crystal & case & functional & remark & Burstein–Moss shift of the undoped host at the same electron concentration in the rigid-band approximation [eV] & optical mass for the same number of electrons added to the frozen bands of the undoped host [m_e] & unscreened plasma frequency ħω_p (rigid-band model of the undoped host, same electron density) [eV] \\
\hline
InAs (F-43m) with Se on 6.25% of the As sites (1.1×10²¹ cm⁻³) & periodic array of neutral dopants, at the undoped r2SCAN+rVV10 lattice, no spin-orbit coupling & LAK on r2SCAN geometries & the same calculation in HSE06 missed its lab check & 1.425 & 0.270 & 2.38 \\